ordered BaZn0.5Mg0.5 in Imm2 was studied in LDA, where its density of states within about 0.2 eV of the Fermi level equals 0.945 states/eV per atom and its mean Fermi velocity equals 3.494 10⁵ m/s.

Within r²SCAN, Co2Ag3Al2 in C2/m (-2.4% (001) biaxial strain, out-of-plane dimension fixed) is found to have a density of states within about 0.2 eV of the Fermi level of 0.514 states/eV per atom, an energy relative to the unstrained cell of 17.42 meV/atom and a mean in-plane stress, positive in tension of -8.612 GPa.

Within PET-MAD-S 1.6 (machine-learned potential), SrCaMg4O6 in C2/m (under biaxial strain of +1% in the (001) plane) is found to have a volume of 12.0 Å³/atom.

YAlB2O6 in R-3 was studied in TASK, where its calculated band gap equals 7.21 eV.

NbSn2Se6 in C2/m was studied in LAK, where its density of states within about 0.2 eV of the Fermi level equals 0.193 states/eV per atom.

ZrIrSi in Pnma was studied in HISS (remark: doubtful: it includes the strain energy of another functional's geometry), where its energy relative to the P-62m structure equals -22.71 meV/atom.

Ta5NbMo6 in Immm (under biaxial strain of -4.5% in the (100) plane) was studied in r²SCAN, where its lattice constant a equals 4.785 Å, its lattice constant b equals 6.151 Å, its lattice constant c equals 13.02 Å, its density equals 13.63 g/cm³, its mean distance to the nearest neighbour equals 2.657 Å and its shortest distance from Mo to its first shell of neighbours equals 2.654 Å.

Within HISS, RhCo3Ni2Ga6 in I4/mmm (remark: doubtful) is found to have a volume of 12.5 Å³/atom.